DFT results

According to r2SCAN+U, CrCoMg14O16 (Pmmm) has a NN Cr–O separation of 1.99 Å, a NN Mg–O separation of 2.03 Å and a NN Co–O separation of 2.11 Å. At the r2SCAN+U level, Na2FePdO4 (P2/m) shows a NN Fe–O separation of 1.99 Å, a NN Pd–O separation of 2.03 Å and a NN Na–O separation of 2.34 Å. At the r2SCAN level, WLaN3 (C2/c) shows a NN W–N separation of 1.79 Å and a NN La–N separation of 2.43 Å. At the r2SCAN+rVV10 level, AgY2KSe4 (Cmcm) shows a NN Ag–Se separation of 2.58 Å, a NN Y–Se separation of 2.86 Å and a NN K–Se separation of 3.15 Å. According to r2SCAN+U, CoLaAsO6 (C2) has a NN As–O separation of 1.82 Å, a NN Co–O separation of 1.83 Å and a NN La–O separation of 2.42 Å. According to r2SCAN+rVV10, U2MnCs2Te6 (C2/m) has a NN Mn–Te separation of 2.95 Å, a NN U–Te separation of 3.06 Å and a NN Cs–Te separation of 3.79 Å. At the r2SCAN level, WVNb (P4/nmm) shows a NN V–W separation of 2.66 Å and a NN Nb–W separation of 2.77 Å. According to r2SCAN+rVV10, Rb2Y2HfSe6 (C2/m) has a NN Hf–Se separation of 2.70 Å, a NN Y–Se separation of 2.85 Å and a NN Rb–Se separation of 3.39 Å. According to r2SCAN+rVV10, TaMnTl6S8 (P-43m) has a NN Mn–S separation of 2.11 Å, a NN Ta–S separation of 2.27 Å and a NN Tl–S separation of 3.09 Å. According to r2SCAN+rVV10, Sr2Ca4Bi3F2 (I4/mmm) has a NN Ca–F separation of 2.46 Å, a NN Sr–F separation of 2.68 Å and a NN Ca–Bi separation of 3.19 Å. At the r2SCAN level, GaCu2AsSe4 (I-42m) shows a NN Cu–Se separation of 2.40 Å, a NN Ga–Se separation of 2.44 Å and a NN As–Se separation of 2.63 Å. According to r2SCAN+rVV10, FrAgS (Cmcm) has a NN Ag–S separation of 2.36 Å and a NN Fr–S separation of 3.61 Å. According to r2SCAN, Rb4LiCu3F12 (I4/mmm) has a NN Cu–F separation of 1.88 Å, a NN Li–F separation of 2.05 Å and a NN Rb–F separation of 2.87 Å. According to r2SCAN, Pd4RhY5 (P4/mmm) has a NN Y–Rh separation of 2.97 Å and a NN Y–Pd separation of 3.02 Å. At the r2SCAN level, SnNi2Pr2 (Immm) shows a shortest Ni–Ni distance of 2.41 Å, a NN Ni–Sn separation of 2.74 Å and a NN Pr–Ni separation of 3.05 Å. At the r2SCAN level, PtMo (P4/mmm) shows a shortest Mo–Mo distance of 2.71 Å and a shortest Pt–Pt distance of 2.71 Å. According to r2SCAN+rVV10, SnInCsI4 (I4mm) has a NN Sn–I separation of 2.97 Å, a NN In–I separation of 3.13 Å and a NN Cs–I separation of 3.64 Å. According to r2SCAN, Rh2CuTe4 (Fd-3m) has a NN Cu–Te separation of 2.57 Å and a NN Rh–Te separation of 2.65 Å. According to r2SCAN, Pt2BiO6 (P-31m) has a NN Pt–O separation of 2.00 Å and a NN Bi–O separation of 2.31 Å. According to r2SCAN+U, CoLiNa3TeO6 (C2) has a NN Te–O separation of 1.94 Å, a NN Co–O separation of 2.13 Å, a NN Li–O separation of 2.17 Å and a NN Na–O separation of 2.29 Å. At the r2SCAN level, Co2TaB2 (I4/mmm) shows a shortest B–B distance of 1.83 Å, a NN Co–B separation of 2.06 Å and a NN Ta–B separation of 2.54 Å. According to r2SCAN+rVV10, CuSr3 (Cmcm) has a NN Sr–Cu separation of 3.14 Å. According to r2SCAN, Ir3Mn2La (P6/mmm) has a NN Mn–Ir separation of 2.56 Å and a NN La–Mn separation of 3.16 Å. According to r2SCAN, MgSc6Y (P-6m2) has a shortest Sc–Sc distance of 3.30 Å, a NN Sc–Mg separation of 3.31 Å and a NN Y–Sc separation of 3.32 Å.